Q: What does r2SCAN+rVV10 give for a gain peak (mostly the antisymmetric C-H stretch of CH2 bonded to C and Zn) in the infrared difference spectrum (after less before, reacting groups only, field normal to the surface, 20 cm-1 line width) of the step Hf-O-H* + ZnEt2 → Hf-O-ZnEt* + C2H6 (earlier: HfCl4 binds at O-H and loses Cl as HCl, then H2O replaces the grafted group's Cl with OH, releasing HCl (three times)) on alpha-cristobalite SiO2 (101) surface carrying 4.9 × 10¹⁴ single silanols/cm² (1.6 nm² cell) (remark: such values missed their lab check in r2SCAN+rVV10; the product may have lower forms)?
A: The harmonic frequency is 3055 1/cm.